{"formula": "LaIn2Sn", "sg": "P4/mmm", "xc": "r2SCAN meta-GGA", "lightness (L*)": 88, "a*": -1, "b* (CIELAB color)": 6, "chroma (C*ab)": 6}
{"formula": "HfCuGe", "sg": "#139", "xc": "r2SCAN meta-GGA", "lightness (L*)": 75, "a*": -1, "b* (CIELAB color)": 2, "chroma (C*ab)": 2}